Simulation summary

At the DFT (r2SCAN) level, amorphous In-Ga-Zn oxide (In:Ga:Zn = 1:3:6) (remark: a learned potential made the glass) shows a mean In-O bond length of 2.172 Å, a mean Ga-O bond length of 1.871 Å, a mean Zn-O bond length of 2.006 Å, a mean coordination number of In of 5.34, a mean coordination number of Ga of 4.15 and a mean coordination number of Zn of 4.13.

According to DFT (r2SCAN), non-crystalline In-Si oxide with In and Si in a 5:1 molar ratio (remark: a learned potential made the glass; not checked against measurements) has a mean In-O bond length of 2.187 Å, a mean Si-O bond length of 1.632 Å, a mean coordination number of In of 5.58, a mean coordination number of Si of 4.00 and a mean coordination number of O of 3.36.

At the DFT (r2SCAN) level, amorphous In-W oxide (In:W = 5:1) (remark: a learned potential made the glass; not checked against measurements) shows a mean In-O bond length of 2.179 Å, a mean W-O bond length of 1.914 Å, a mean coordination number of In of 5.53, a mean coordination number of W of 5.42 and a mean coordination number of O of 3.15.

According to rev-vdW-DF2, solid In2(OtBu)6 (molecular crystal, space group P-1, 1 formula unit per primitive cell, an ordered model of a disordered crystal) has a mean In-O bond length of 2.087 Å, a shortest intermolecular H-H contact of 2.26 Å, a shortest intermolecular C-H contact of 2.87 Å and a shortest intermolecular C-C contact of 3.70 Å.

According to DFT (r2SCAN), amorphous In-Nb oxide (In:Nb = 5:1) (remark: a learned potential made the glass; not checked against measurements) has a mean In-O bond length of 2.183 Å, a mean Nb-O bond length of 2.004 Å, a mean coordination number of In of 5.54, a mean coordination number of Nb of 5.77 and a mean coordination number of O of 3.35.